Computed values

* Mg2Cd5HgTe8 (Cm): DFT-r2SCAN a 16.02 Å, b-axis lattice constant 9.240 Å, cell parameter along the c axis 8.006 Å
* SrMg2Ag4(100) surface (I4/mmm), d_slab = 14.3 Å: r2SCAN+SOC calculated E_gap 0.0 eV
* MoZn3 (Pm-3m), neutral C interstitial defect (C_i), 32-atom supercell, Zn-rich conditions: DFT-PBEsol defect formation energy 1.6 eV
* Pt6CuIn (P4/mmm), neutral Pt on the In site (Pt_In), 32 atoms per supercell: DFT-r2SCAN average displacement of first-nearest-neighbor atoms away from the defect site -0.021 Å, largest displacement of a host atom 0.024 Å
* Ca5Ge3 (I4/mcm), neutral He interstitial defect (He_i), 32 atoms per supercell: DFT-PBEsol (remark: doubtful: the average over energy may be far from the value at the Fermi level itself, and can even change the other way) density of states N(E) averaged over approximately EF ± 0.4 eV 0.488 states/eV per atom
* ScInGaN3 (C2): HISS calculated largest energy gap near the Fermi level 3.804 eV, calculated energy gap between occupied and unoccupied states 3.804 eV
* La2AgCu, thin (110)-oriented layer, approximately 8 Å thick: DFT-r2SCAN density of states N(E) averaged over approximately EF ± 0.2 eV 1.043 states/eV per atom
* BaPdSi3(100) surface (I4mm), d_slab = 4.4 Å: DFT-r2SCAN workfunction 3.4 eV